Calculated properties

rhombohedral ZnIn2S4 (R3m); TM (remark: doubtful: it includes the strain energy of another functional's geometry); formation energy -0.6 eV/atom
Cd2HgZn2Te5 (R3m), R3m order with 30% unlike pairs; r2SCAN meta-GGA; formation energy -0.5 eV/atom
Cd2ZnSb2 (P3m1); HSE06 hybrid DFT; formation energy 0.0 eV/atom
Hf2NiSi3 (Fmmm); MACE-MPA-0 (machine-learned potential); formation energy -0.6 eV/atom
Al7P2AsSb4 (R3m); DFT (PBEsol); formation energy -0.2 eV/atom
Ca2Pt4AgSb3 (P-4m2); r2SCAN+rVV10 (remark: doubtful: it includes the strain energy of another functional's geometry); formation energy -0.7 eV/atom
CsAu2P (I4_1/amd); MACE-MPA-0 (machine-learned potential); formation energy -0.4 eV/atom
Mo2IrCu2Pt3 (Pmm2); DFT (PBEsol); formation energy -0.1 eV/atom
AsGaCl6 (R-3); optB88-vdW (remark: doubtful: it includes the strain energy of another functional's geometry); formation energy -1.0 eV/atom
W2IrPtNi2 (P4mm); LAK (remark: doubtful: it includes the strain energy of another functional's geometry); formation energy 0.1 eV/atom
C4H8N2Se4 (C2/m); optPBE-vdW; formation energy 0.1 eV/atom
MgPd5Sn (P4/mmm); HSE06 hybrid DFT; formation energy -0.6 eV/atom
InB4P4Sb (R3m); r2SCAN meta-GGA; formation energy -0.1 eV/atom
Sc2Co2Al (Immm); HSE06 hybrid DFT; formation energy -0.2 eV/atom
Ba2Zr2O5 (P4/mmm); HSE06 hybrid DFT (remark: doubtful: it includes the strain energy of another functional's geometry); formation energy -3.1 eV/atom
Ga2Te5 (C2/m); r2SCAN meta-GGA; formation energy 0.0 eV/atom
Rb2GeBr3Cl2I (Cm), Cm order with 50% unlike pairs; DFT-LDA (remark: doubtful: it includes the strain energy of another functional's geometry); formation energy -1.5 eV/atom
Ba2FeF6 (I4/mmm); DFT (PBEsol); formation energy -3.2 eV/atom
MoGa (Pm-3m); r2SCAN meta-GGA; formation energy 0.2 eV/atom
HfSn2PtS8 (C2/m); rMS-RPBEl; formation energy -0.6 eV/atom
NbWFe2Co8 (P-4m2); DFT (PBEsol); formation energy 0.0 eV/atom
Na2PbF2I4 (I4/mmm); r2SCAN meta-GGA; formation energy -1.3 eV/atom
ScMnGe (I4/mmm); r2SCAN meta-GGA; formation energy -0.6 eV/atom
SrAg6As2 (P4/mmm); OFR2; formation energy -0.3 eV/atom